Calculated properties

At the DFT (LDA) level, vacancy-compensated La-doped Pca2₁ Hf0.75Zr0.25O2, La on 6.25% of cation sites and vacancies on 1.56% of O sites (stress-free, one quasi-random Hf23Zr7La2O63 cell, lowest unconstrained path found for polarization reversal in 32 formula units) (remark: not checked against measurements) shows an energy barrier for polarization reversal of 40.8 meV per formula unit.
According to HISS, the Fe_La defect in hexagonal lanthana (space group P-3m1, no. 164) (net spin 6 μB at charge +3 and 7 μB at charge +2, in a metastable form at charge +3) (remark: the same atoms are lower as another defect; may be a broken-symmetry spin state; such values missed their lab check) has an emission FWHM at 0 K for electron capture in charge state +3 of 0.44 eV.
According to HSE06 ΔSCF on r²SCAN+rVV10 geometries, a C atom (in C7H12NOZr; bonded to 3 H and N; one of 2 alike) of the adsorbed product of the step O-Zr(C5H5)(NMe2)2* + H2O → O-Zr(C5H5)(NMe2)(OH)* + HNMe2 (earlier: ZrCp(NMe2)3 binds at O-H and loses NMe2 as HNMe2) on InGaZnO4 (amorphous, 6.9 surface OH per nm²) (coverage 0.86 per nm²) (remark: its lab check passed, but had no case like this; one small patch, and a learned potential made the glass; the surface is metastable, as it has a lower form; the product may have lower forms) has a C 1s core-level binding energy (CLBE, from the surface's pre-adsorption vacuum level, aligned to one measured peak) of 290.36 eV.
At the DLPNO-CCSD(T)/CBS//B3LYP-D4 plus ωB97M-V/SMD solvation level, Ti–N bond cleavage in TiF3-NH2 (a cluster model of an oxidized titanium nitride surface) by HF in aqueous solution (3 further explicit waters, etchant at 1 mol/L, a path on which the metal first binds the new group) (remark: this method missed its lab check; includes the metal's uptake of water; the metal may hold too few waters) shows a G(reactant complex) − G(separated reactants) at 25 °C of -95.5 kJ/mol, a Gibbs free energy of the first transition state (Ti-F bond formation and H transfer) relative to the separated reactants at 25 °C of -64.2 kJ/mol, a relative Gibbs energy ΔG of the intermediate (bond uncleaved, incoming non-water group bound to the metal, 25 °C, separated reactants as zero) of -135.1 kJ/mol, a free energy of the second transition state (Ti–N bond breaking) relative to the isolated reactants at 25 °C of -66.0 kJ/mol and a ΔG of the product complex vs. separated reactants (25 °C) of -141.7 kJ/mol.